First-principles data

Zr<sub>2</sub>MoN<sub>2</sub> in P4/nmm, spin-orbit: if heavy
functional: phonons alone in r2SCAN, at 300 K
phonon-limited resistivity at 300 K in r2SCAN, with any correction for spin-orbit coupling: 14.53 μΩ cm
mean free path of electrons at 300 K in r2SCAN, with any correction for spin-orbit coupling: 12.0 nm

Sc2Zr5B12N in R-3m, spin-orbit: if heavy
functional: phonons alone in r2SCAN, at 300 K
phonon-limited resistivity at 300 K in r2SCAN, with any correction for spin-orbit coupling: 16.31 μΩ cm
mean free path of electrons at 300 K in r2SCAN, with any correction for spin-orbit coupling: 24.6 nm

Zr<sub>2</sub>Si<sub>2</sub>AsSe in P4mm, spin-orbit: if heavy
functional: phonons alone in r2SCAN, at 300 K
phonon-limited resistivity at 300 K in r2SCAN, with any correction for spin-orbit coupling: 26.39 μΩ cm
mean free path of electrons at 300 K in r2SCAN, with any correction for spin-orbit coupling: 11.0 nm

ScZrN<sub>2</sub> in R-3m, spin-orbit: if heavy
functional: phonons alone in r2SCAN, at 300 K
phonon-limited resistivity at 300 K in r2SCAN, with any correction for spin-orbit coupling: 13.28 μΩ cm
mean free path of electrons at 300 K in r2SCAN, with any correction for spin-orbit coupling: 8.1 nm

CaNiH3 in Pm-3m, spin-orbit: if heavy
functional: phonons alone in r2SCAN, at 300 K
phonon-limited resistivity at 300 K in r2SCAN, with any correction for spin-orbit coupling: 2.64 μΩ cm
mean free path of electrons at 300 K in r2SCAN, with any correction for spin-orbit coupling: 57.9 nm

Ti<sub>5</sub>InGaC<sub>3</sub> in R3m, spin-orbit: if heavy
functional: phonons alone in r2SCAN, at 300 K
phonon-limited resistivity at 300 K in r2SCAN, with any correction for spin-orbit coupling: 16.90 μΩ cm
mean free path of electrons at 300 K in r2SCAN, with any correction for spin-orbit coupling: 12.3 nm

NiCu<sub>4</sub>Zn<sub>4</sub> in I4/mmm, spin-orbit: if heavy
functional: phonons alone in r2SCAN, at 300 K
phonon-limited resistivity at 300 K in r2SCAN, with any correction for spin-orbit coupling: 4.98 μΩ cm
mean free path of electrons at 300 K in r2SCAN, with any correction for spin-orbit coupling: 15.6 nm

Y<sub>3</sub>Pd<sub>7</sub>Au<sub>2</sub> in Cmmm, spin-orbit: if heavy
functional: the Boltzmann equation for a metal (on r2SCAN's electron-phonon coupling, with PBEsol's spin-orbit correction)
phonon-limited resistivity at 300 K in r2SCAN, with any correction for spin-orbit coupling: 6.62 μΩ cm
phonon-limited resistivity at 300 K along the best direction in r2SCAN, with any correction for spin-orbit coupling: 5.82 μΩ cm
ratio of the highest to the lowest resistivity by direction in r2SCAN, with any correction for spin-orbit coupling: 1.25
mean free path of electrons at 300 K in r2SCAN, with any correction for spin-orbit coupling: 52.0 nm
Drude lifetime of the electrons at 300 K in r2SCAN, with any correction for spin-orbit coupling: 60.8 fs
resistivity at 300 K of a square wire 8 nm wide in r2SCAN, with any correction for spin-orbit coupling: 23.6 μΩ cm

ordered FeGe<sub>0.25</sub>Si<sub>0.75</sub> in Im-3m, spin-orbit: if heavy
functional: phonons alone in r2SCAN, at 300 K
phonon-limited resistivity at 300 K in r2SCAN, with any correction for spin-orbit coupling: 7.30 μΩ cm
mean free path of electrons at 300 K in r2SCAN, with any correction for spin-orbit coupling: 70.8 nm

LaZn<sub>2</sub>Ga<sub>2</sub> in I4/mmm, spin-orbit: if heavy
functional: phonons alone in r2SCAN, at 300 K
phonon-limited resistivity at 300 K in r2SCAN, with any correction for spin-orbit coupling: 13.74 μΩ cm
mean free path of electrons at 300 K: 13.1 nm

ScHfN<sub>2</sub> in I4<sub>1</sub>/amd, spin-orbit: if heavy
functional: the Boltzmann equation for a metal (on r2SCAN's electron-phonon coupling, with PBEsol's spin-orbit correction)
phonon-limited resistivity at 300 K in r2SCAN, with any correction for spin-orbit coupling: 11.32 μΩ cm
phonon-limited resistivity at 300 K along the best direction in r2SCAN, with any correction for spin-orbit coupling: 10.72 μΩ cm
ratio of the highest to the lowest resistivity by direction in r2SCAN, with any correction for spin-orbit coupling: 1.19
mean free path of electrons at 300 K in r2SCAN, with any correction for spin-orbit coupling: 9.6 nm
Drude lifetime of the electrons at 300 K in r2SCAN, with any correction for spin-orbit coupling: 9.5 fs
resistivity at 300 K of a square wire 8 nm wide in r2SCAN, with any correction for spin-orbit coupling: 19.9 μΩ cm

TcRuB4 in Pmmn, spin-orbit: if heavy
functional: phonons alone in r2SCAN, at 300 K
phonon-limited resistivity at 300 K in r2SCAN, with any correction for spin-orbit coupling: 10.86 μΩ cm
mean free path of electrons at 300 K in r2SCAN, with any correction for spin-orbit coupling: 14.4 nm